Simulation summary

Sr2CaMoO6 [C2/m] | HISS (remark: doubtful) | directional harmonic mean hole mass ⟨1/m_h*⟩⁻¹ 2.768 m_0
BaSrCu2S2F2 [P4mm] | PBEsol+U (remark: doubtful) | directional harmonic mean hole mass ⟨1/m_h*⟩⁻¹ 0.845 m_0
Al5As3Sb2 [Imm2] | r2SCAN | directional harmonic mean hole mass ⟨1/m_h*⟩⁻¹ 0.314 m_0
PbCd4TeSe4 [Cm] | r2SCAN (remark: doubtful: two programs disagree under PBEsol) | directional harmonic mean hole mass ⟨1/m_h*⟩⁻¹ 1.587 m_0
Au2SiSe3 [Cmc21] | BLYP | directional harmonic mean hole mass ⟨1/m_h*⟩⁻¹ 0.809 m_0
Cs2KNb3O9 [P3m1] | r2SCAN (remark: doubtful) | directional harmonic mean hole mass ⟨1/m_h*⟩⁻¹ 2.014 m_0
Al2TeSe4 [I4/m] | mBJ | directional harmonic mean hole mass ⟨1/m_h*⟩⁻¹ 1.111 m_0
Ba3SeTe2 [Immm] | r2SCAN | directional harmonic mean hole mass ⟨1/m_h*⟩⁻¹ 0.466 m_0
BeCd4SSe4 [Imm2] | r2SCAN | directional harmonic mean hole mass ⟨1/m_h*⟩⁻¹ 0.302 m_0
K2Li2ThO4 [C2/m] | HSE06 (remark: doubtful) | directional harmonic mean hole mass ⟨1/m_h*⟩⁻¹ 4.223 m_0
CdPb3Te4 [Pmm2] | r2SCAN | directional harmonic mean hole mass ⟨1/m_h*⟩⁻¹ 0.120 m_0
Cs2HfCl4Br2 [C2/m] | AM05 (remark: doubtful) | directional harmonic mean hole mass ⟨1/m_h*⟩⁻¹ 2.848 m_0